Simulation summary

monocation [Cu(C2H4NO2)(H2O)3]⁺ in water solution, square pyramidal, doublet, ligand bound by 1 O on N and 1 carbonyl O, protonated at amide N; ligand, in any protonation state: acetohydroxamate; B3LYP-D4/C-PCM with no outer waters; bond length from Cu to the ligand's O on N: 1.936 Å; bond length from Cu to the ligand's carbonyl O: 1.966 Å; r_min(Cu–O_water): 2.023 angstrom; max. copper–water bond length r(Cu–Ow): 2.319 angstrom